titanium niobium oxide (TiNbO<sub>4</sub>) (Cmmm) by LAK (remark: doubtful) → density of electronic states g(E) within roughly 0.4 eV on either side of the Fermi level 0.454 states/eV per atom
LaFeSi (P4/nmm), neutral Fe interstitial, 24-atom cell by LAK → density of electronic states g(E) within roughly 0.4 eV on either side of the Fermi level 0.739 states/eV per atom
Cs4Au7Sn2 (R-3m), Ag substituting for Au (6-fold site), 1 in 14 by GGA-PBEsol → density of electronic states g(E) within roughly 0.4 eV on either side of the Fermi level 0.257 states/eV per atom
intermetallic ThAu<sub>2</sub>Al<sub>2</sub> (Cmme), Cu<sub>Au</sub> (5-fold site), site fraction 1/12 by r²SCAN → density of electronic states g(E) within roughly 0.4 eV on either side of the Fermi level 0.377 states/eV per atom
ruthenium cobalt nickel silicide (RuCoNi<sub>2</sub>Si<sub>8</sub>) (P2/m), Zn<sub>Ni</sub> (site 2 of 2), site fraction 1/4 by LDA → density of electronic states g(E) within roughly 0.4 eV on either side of the Fermi level 0.297 states/eV per atom
tantalum hafnium carbide (Ta<sub>3</sub>Hf<sub>2</sub>C<sub>5</sub>) (I4/mmm), O<sub>C</sub> (next to 6 Ta), doped with 20% oxygen by r²SCAN → density of electronic states g(E) within roughly 0.4 eV on either side of the Fermi level 0.381 states/eV per atom
palladium by optB88-vdW (remark: doubtful) → density of electronic states g(E) within roughly 0.4 eV on either side of the Fermi level 1.569 states/eV per atom
HfAl3 (C2/m) by r²SCAN → density of electronic states g(E) within roughly 0.4 eV on either side of the Fermi level 0.251 states/eV per atom
tungsten titanium oxide (WTiO<sub>4</sub>) (Pnc2) by PW91+U → density of electronic states g(E) within roughly 0.4 eV on either side of the Fermi level 0.632 states/eV per atom
Ca2Y2CAs2 (P-6m2), Se substituting for As, 25% Se by GGA-PBEsol (remark: doubtful) → density of electronic states g(E) within roughly 0.4 eV on either side of the Fermi level 0.342 states/eV per atom
molybdenum ruthenium nitride (Mo<sub>7</sub>RuN<sub>8</sub>) (P-3m1), Nb<sub>Mo</sub> (site 3 of 4), doped with 4.76% niobium by GGA-PBEsol → density of electronic states g(E) within roughly 0.4 eV on either side of the Fermi level 0.484 states/eV per atom
delafossite PdCoO2 (R-3m), Al substituting for Co, 1 in 7 by GGA-PBE → density of electronic states g(E) within roughly 0.4 eV on either side of the Fermi level 0.309 states/eV per atom
Hf<sub>3</sub>Ta<sub>2</sub>S<sub>6</sub>Se<sub>4</sub> (P3m1), Bi<sub>Se</sub> (site 4 of 4), site fraction 1/12 by PBE+D3(BJ) → density of electronic states g(E) within roughly 0.4 eV on either side of the Fermi level 0.370 states/eV per atom
lutetium dihydride (I4/mmm), Y<sub>Lu</sub>, -2% (001) epitaxial strain, dopant fraction 1/8 by WC → density of electronic states g(E) within roughly 0.4 eV on either side of the Fermi level 0.195 states/eV per atom
Cu2TeSe (P3m1), Cl substituting for Se (site 3 of 3), 16.7% Cl by GGA-PBEsol → density of electronic states g(E) within roughly 0.4 eV on either side of the Fermi level 0.403 states/eV per atom
Pd<sub>4</sub>GeSi<sub>3</sub> (Pm) by GGA-PBE (remark: doubtful: the average over energy may be far from the value at the Fermi level itself, and can even change the other way) → density of electronic states g(E) within roughly 0.4 eV on either side of the Fermi level 0.279 states/eV per atom
InAlB<sub>2</sub>P<sub>4</sub> (R3m) by PW91 (remark: doubtful: the average over energy may be far from the value at the Fermi level itself, and can even change the other way) → density of electronic states g(E) within roughly 0.4 eV on either side of the Fermi level 0.079 states/eV per atom
intermetallic HfTiW<sub>4</sub> (F-43m) by r²SCAN → density of electronic states g(E) within roughly 0.4 eV on either side of the Fermi level 0.423 states/eV per atom
intermetallic FePtNi (P3m1), Ga<sub>Pt</sub>, doped with 25% gallium by r²SCAN → density of electronic states g(E) within roughly 0.4 eV on either side of the Fermi level 0.734 states/eV per atom, near-E<sub>F</sub> spin polarization -63.92 %, net μ<sub>spin</sub> per cell 15.59 μ_B, maximum local spin moment 3.068 μ_B
In<sub>2</sub>NAs (R3m), Hg<sub>In</sub> (3-fold site), site fraction 1/14 by LDA → density of electronic states g(E) within roughly 0.4 eV on either side of the Fermi level 0.177 states/eV per atom
ditantalum nitride (P-31m) by GGA-PBEsol → density of electronic states g(E) within roughly 0.4 eV on either side of the Fermi level 0.360 states/eV per atom, isotropic shear modulus μ (Hill approximation) 157.1 GPa, VRH Young's modulus 402.0 GPa, elastic constant C<sub>11</sub> 500.7 GPa, elastic constant C<sub>12</sub> 186.5 GPa, elastic constant C<sub>13</sub> 216.1 GPa [experiment: Ta2N (P63/mmc): Young's modulus = 400 GPa (film, vacuum annealed at 600 C, on sapphire, nanoindentation)]
nickel copper antimonide (NiCuSb<sub>2</sub>) (P-3m1), neutral Cu<sub>Ni</sub>, supercell size: 36 atoms by r²SCAN → density of electronic states g(E) within roughly 0.4 eV on either side of the Fermi level 0.372 states/eV per atom
vanadium tantalum niobium carbide (VTaNbC<sub>3</sub>) (P3m1), neutral C<sub>i</sub>, supercell size: 24 atoms by GGA-PBE → density of electronic states g(E) within roughly 0.4 eV on either side of the Fermi level 0.357 states/eV per atom
Si<sub>2</sub>CGe (P3m1), neutral V<sub>Si</sub> (site 1 of 4), supercell size: 32 atoms by optB88-vdW → density of electronic states g(E) within roughly 0.4 eV on either side of the Fermi level 0.183 states/eV per atom
intermetallic Be<sub>24</sub>HfMn (C2/m) by GGA-PBE → density of electronic states g(E) within roughly 0.4 eV on either side of the Fermi level 0.207 states/eV per atom, near-E<sub>F</sub> spin polarization -1.44 %, maximum local spin moment 2.337 μ_B
B2 rhodium aluminide (Pm-3m), Ir<sub>Rh</sub>, site fraction 1/16 by RPBE → density of electronic states g(E) within roughly 0.4 eV on either side of the Fermi level 0.301 states/eV per atom
orthorhombic CNTi₃W (Imm2, No. 44), Mo-for-W substitution (MoW), doped with 20% molybdenum by r²SCAN → density of electronic states g(E) within roughly 0.4 eV on either side of the Fermi level 0.467 states/eV per atom
silver copper germanide (Ag<sub>5</sub>CuGe<sub>2</sub>) (Pmm2), Zn<sub>Ge</sub> (site 1 of 2), doped with 12.5% zinc by GGA-PBEsol → density of electronic states g(E) within roughly 0.4 eV on either side of the Fermi level 0.261 states/eV per atom
intermetallic Pd<sub>6</sub>ZnAl (P4/mmm) by GGA-PBEsol (remark: doubtful) → density of electronic states g(E) within roughly 0.4 eV on either side of the Fermi level 0.772 states/eV per atom
NbAsBr (Cm) by LDA (remark: doubtful: the cells may differ in a second way, such as a distortion that only some of them made, so their differences needn't come from the stated change) → density of electronic states g(E) within roughly 0.4 eV on either side of the Fermi level 0.592 states/eV per atom
ScInAlAs3 (P3m1), neutral In interstitial, 24-atom cell by PW91 → density of electronic states g(E) within roughly 0.4 eV on either side of the Fermi level 0.299 states/eV per atom
nickel trialuminide (C2/m) by revTPSS → density of electronic states g(E) within roughly 0.4 eV on either side of the Fermi level 0.351 states/eV per atom